Simulation summary

AM05 run on Na3Ba3P2Sb [P-62m, no. 189] finished: formation energy = -0.8 eV/atom